We ran DFT-r2SCAN on AgCdF3 (No. 161) and found that its net spin moment is 0.0 μB per atom.
We ran DFT-r2SCAN on WC-type ReC and found that its net spin moment is 0.0 μB per atom.
When TaSeS (P3m1) is calculated with vdW-DF-cx, the net spin moment is 0.0 μB per atom.
We ran DFT-r2SCAN on Ca3GaN3 (Imm2) and found that its net spin moment is 0.0 μB per atom.
When CsPbF<sub>3</sub> (Pnma) is calculated with DFT-r2SCAN, the net spin moment is 0.0 μB per atom.
We ran DFT-r2SCAN on ZrGeSi (Cmcm) and found that its net spin moment is 0.0 μB per atom.
When Ba<sub>2</sub>Mo<sub>3</sub>Sb<sub>3</sub> (P-6m2) is calculated with r2SCAN+rVV10, the net spin moment is 0.0 μB per atom.
We ran DFT-HSE06 on TlAlSe2 (I4/mcm) and found that its net spin moment is 0.0 μB per atom.
We ran r2SCAN+rVV10 on BaBeAlI<sub>7</sub> (P1) and found that its net spin moment is 0.0 μB per atom.
When SrLaTc<sub>4</sub>Si<sub>4</sub> (P4/mmm) is calculated with DFT-r2SCAN (remark: the magnetic order is undecided), the net spin moment is 0.0 μB per atom.
We ran DFT-r2SCAN on Sn3Se2Br2 (P21/m) and found that its net spin moment is 0.0 μB per atom.
When NaPtB (P213) is calculated with DFT-r2SCAN, the net spin moment is 0.0 μB per atom.
We ran r2SCAN+rVV10 on RbScSe2 (R-3m) and found that its net spin moment is 0.0 μB per atom.
When ZrZnIn<sub>2</sub> (P4/mmm) is calculated with DFT-PBEsol, the net spin moment is 0.0 μB per atom.
We ran r2SCAN+rVV10 on AsH3MnO6 (No. 1) and found that its net spin moment is 0.0 μB per atom.
We ran r2SCAN+rVV10 on KLaSe<sub>2</sub> (P6<sub>3</sub>/mmc) and found that its net spin moment is 0.0 μB per atom.
When Na<sub>2</sub>SnS<sub>3</sub> (C2/m) is calculated with r2SCAN+rVV10, the net spin moment is 0.0 μB per atom.
We ran DFT-r2SCAN on Ag<sub>2</sub>ZnP<sub>2</sub>O<sub>7</sub> (P4<sub>2</sub>/mnm) and found that its net spin moment is 0.0 μB per atom.
We ran r2SCAN+rVV10 on ZrAs2 (Pnma) and found that its net spin moment is 0.0 μB per atom.
When ZnInPS (Pca21) is calculated with DFT-HSE06, the net spin moment is 0.0 μB per atom.
We ran r2SCAN+rVV10 on YAl2SbSe6 (Pm) and found that its net spin moment is 0.0 μB per atom.
We ran r2SCAN+rVV10 on KVWO6 (Cm) and found that its net spin moment is 0.0 μB per atom.
We ran DFT-r2SCAN on Li3Pd3InGe5 (Pbam) and found that its net spin moment is 0.0 μB per atom.
We ran r2SCAN+rVV10 on In<sub>2</sub>Te<sub>5</sub>(I) and found that its net spin moment is 0.0 μB per atom.